DFT results

| Formula | Space group | Case | Method | Remark | Average electron effective mass [m₀] | expt. |
|---|---|---|---|---|---|---|
| NaNGeO | R3m | - | DFT-r2SCAN | - | 0.37 | - |
| MoSrSe₄ | I4₁/a | - | DFT-r2SCAN | - | 0.80 | - |
| InP | - | under biaxial strain of -0.75% in the (001) plane | vdW-DF-C09 | - | 0.04 | unstrained InP (zincblende, F-43m): electron mass = 0.077 m_e (300 K) |
| beta-cristobalite SiO2 | I-42d | - | DFT-r2SCAN | - | 0.55 | SiO2 (amorphous): electron mass = 0.5 m_e (film, tunnelling effective mass, thermally grown thin oxide, Fowler-Nordheim tunnelling) |
| rock-salt BaTe | - | under biaxial strain of -2% in the (001) plane | revPBE | doubtful | 0.26 | - |
| ordered In₀.₅Al₀.₅N | R3m | - | DFT-PBE | - | 0.12 | - |
| ordered AlAs₀.₅Sb₀.₅ | P-4m2 | - | PBE+D3(BJ) | - | 0.14 | - |
| Ba₂SeO | P4/mmm | - | SCAN | - | 0.39 | - |
| AlAs | - | under uniaxial strain of -2.4% in the [110] direction | PBEsol+D3 | - | 0.31 | unstrained AlAs (F-43m): electron mass = 0.71 m_e (density-of-states, X minimum) |
| α-GeTe | - | under biaxial strain of +1% in the (0001) plane | GLLB-SC | - | 0.28 | - |
| cubic BP | - | - | WC | - | 0.29 | electron mass = 0.67 m_e (zincblende, 300 K) |
| InBr | Cmcm | - | DFT (LDA) | - | 0.20 | - |